DFT results

Crystal; Space group; Functional; Remark; Result; lab value
BaZnMnSe₃; Cmcm; r²SCAN+rVV10; -; "quadrupole coupling size (Zn) 7.70 MHz; highest NQR line (Zn) 2.20 MHz; field gradient Vzz (Mn) 0.79 ×10²¹ V/m²; field gradient's asymmetry (Mn) 0.05; quadrupole coupling size (Mn) 6.28 MHz; highest NQR line (Mn) 1.88 MHz"; -
SrMn2Pt3; P6/mmm; r²SCAN; -; "nearest neighbours (Mn–Pt) 2.62 Å; nearest neighbours (Sr–Mn) 3.25 Å"; -
Y2Mn2Si2C; C2/m; r²SCAN; -; "log moment slope with log volume 1.67; hydrostatic bulk modulus 99.5 GPa"; -
Ti₆NiCu; I4/mmm; r²SCAN; -; "electrons per atom (filled shells, Ti 3d) 3.0; band centre from the Fermi level (filled shells, Ti 3d) -1.32 eV; electrons per atom (filled shells, Ni 3d) 8.8; band centre from the Fermi level (filled shells, Ni 3d) -2.43 eV; electrons per atom (filled shells, Cu 3d) 9.6; band centre from the Fermi level (filled shells, Cu 3d) -3.72 eV"; -
Ce₆Pd₆P₁₇; I4̄3m; r²SCAN; -; "plasma frequency 1.46 eV; rms Fermi velocity 2.48 ×10⁵ m/s; resistivity times mean free path 59.9 ×10⁻¹⁶ Ω m²; spin polarisation of current -3 %"; -
KLiPuO₃; P2₁/m; r²SCAN+U; -; "mean Bader basin volume (K) 20.5 Å³; mean Bader basin volume (Li) 2.8 Å³; mean Bader basin volume (Pu) 17.2 Å³; mean Bader basin volume (O) 17.6 Å³"; -
InGa₄Bi; F4̄3m; r²SCAN; -; "absorption of a small sphere in water (400 to 700 nm) 2.9 μm²/μm³; absorption of a small sphere in water (700 to 1350 nm) 0.81 μm²/μm³"; -
LaY₂Si₆; P6/mmm; r²SCAN; elastically unstable; "elastic constant (C11) 109 GPa; elastic constant (C12) 111 GPa; elastic constant (C13) 53.8 GPa; elastic constant (C33) 128 GPa; elastic constant (C44) 59.4 GPa"; -
Zr2CuZn6; P-3m1; r²SCAN; metallic, and in good metals electrons carry most of the heat; "bulk over shear modulus 3.69; longitudinal sound speed 4.51 km/s; transverse sound speed 2.01 km/s; mean sound speed 2.27 km/s; Debye temperature 270 K; minimum lattice thermal conductivity 0.76 W/(m K)"; -
Ti₃VIn₂; P3̄m1; r²SCAN; -; magnetic moment 0.14 μB per atom; -
TiPtCu₂; P2₁/m; r²SCAN; -; "states at Fermi level with spin-orbit coupling 0.63 per eV per atom; cohesive energy with spin-orbit coupling 4.86 eV/atom"; -
NbS3-HP; P21/m; r²SCAN+rVV10; -; elastic constant (C46) 13.3 GPa; -
CaLaRh₂Ga₄; Amm2; r²SCAN; -; "plasma frequency 4.11 eV; rms Fermi velocity 5.38 ×10⁵ m/s; resistivity times mean free path 16.3 ×10⁻¹⁶ Ω m²; lowest plasma frequency 3.82 eV; highest plasma frequency 4.51 eV; resistivity times mean free path along best axis 13.7 ×10⁻¹⁶ Ω m²"; -
Ru2Pt; I4/mmm; r²SCAN; -; formation energy -0.02 eV per atom; -
C2H6KNO4S2; P21/c; r²SCAN+rVV10; -; formation energy -0.73 eV per atom; -
Zr₃NiGa₃; C2/m; r²SCAN; -; "interband ε2 (3 eV) 12; interband ε2 (5 eV) 9.7"; -
ScPdAgIn; F4̄3m; r²SCAN; -; "nearest neighbours (Pd–In) 2.87 Å; nearest neighbours (Sc–Ag) 2.87 Å; nearest neighbours (Sc–Pd) 2.87 Å"; -
Sc₆AlSb₂; P6̄2m; r²SCAN; -; "quadrupole coupling size (Sb) 36.1 MHz; highest NQR line (Sb) 10.8 MHz"; -
Sc₄HfCo₅; P4/mmm; r²SCAN; -; states at the Fermi level 0.35 per eV per atom; -
K₃Cu₂HgCl₉; C2/m; HSE06; -; computed band gap 0.33 eV; -
Sc₂RhB₆; Pbam; r²SCAN; -; "electrons per atom (filled shells, Sc 3d) 1.8; band centre from the Fermi level (filled shells, Sc 3d) -3.48 eV; electrons per atom (filled shells, Rh 4d) 7.9; band centre from the Fermi level (filled shells, Rh 4d) -4.41 eV; electrons per atom (filled shells, B 2p) 2.6; band centre from the Fermi level (filled shells, B 2p) -4.95 eV"; -
WMo₂Te₄Se₂; P3m1; r²SCAN+rVV10; -; "electron density of states mass 1.5 m_e; effective density of conduction states at 300 K 4.4e+19 per cm³; distance to the next conduction band 0.91 eV; hole mass 0.82 m_e; hole density of states mass 1.5 m_e; effective density of valence states at 300 K 4.7e+19 per cm³"; -
CsNa₂Ca₂F₇; I4/mmm; r²SCAN; -; "quadrupole coupling size (Na) 1.65 MHz; highest NQR line (Na) 0.823 MHz; field gradient Vzz (Ca) -0.33 ×10²¹ V/m²; field gradient's asymmetry (Ca) 0.00; quadrupole coupling size (Ca) 0.329 MHz; highest NQR line (Ca) 0.071 MHz"; -
La₂Ag₃ZnGa₄; P4̄m2; r²SCAN; -; "field gradient Vzz (La) 5.82 ×10²¹ V/m²; field gradient's asymmetry (La) 0.25; quadrupole coupling size (La) 29.0 MHz; highest NQR line (La) 6.17 MHz; field gradient Vzz (Zn) -2.36 ×10²¹ V/m²; field gradient's asymmetry (Zn) 0.00"; -
PtO₂ (platinum(IV) oxide); Cmce; r²SCAN+rVV10; -; "electron mass within layers 0.90 m_e; electron density of states mass 3.2 m_e; effective density of conduction states at 300 K 1.4e+20 per cm³; distance to the next conduction band 0.50 eV; hole mass 4.4 m_e; hole mass within layers 3.0 m_e"; -
C₁₃H₁₅ClMoO₃; P1̄; r²SCAN+rVV10; -; "nearest neighbours (H–C) 1.09 Å; nearest neighbours (C–O) 1.15 Å; nearest neighbours (C–C) 1.42 Å; nearest neighbours (Mo–C) 1.97 Å; nearest neighbours (Mo–Cl) 2.52 Å"; -
montroydite (mercury oxide); Pnma; HSE06; -; "computed least direct gap 2.86 eV; computed band gap with spin-orbit coupling 2.37 eV; computed least direct gap with spin-orbit coupling 2.84 eV"; band gap 1.9 eV (montroydite)
NaMnBr₃; Ama2; r²SCAN+U+rVV10; -; "electron mass within layers 0.59 m_e; electron density of states mass 0.58 m_e; effective density of conduction states at 300 K 1.1e+19 per cm³; distance to the next conduction band of its spin 0.15 eV; hole mass 5.7 m_e; hole mass within layers 7.3 m_e"; -
ZrCuSn; Pnma; r²SCAN; -; "quadrupole coupling size (Cu) 7.15 MHz; highest NQR line (Cu) 3.90 MHz; field gradient Vzz (Sn) 8.17 ×10²¹ V/m²; field gradient's asymmetry (Sn) 0.10"; -
TaNiRuPd; Pmmm; r²SCAN; -; states at the Fermi level 0.54 per eV per atom; -
Na3Sc2AlO6; C2/m; HSE06; -; "computed least direct gap 6.38 eV; computed band gap with spin-orbit coupling 6.11 eV"; -
TbAgAs₂; Pnma; r²SCAN; -; "reflectance (450 nm) 47 %; reflectance (550 nm) 51 %; reflectance (633 nm) 48 %; reflectance (650 nm) 48 %"; -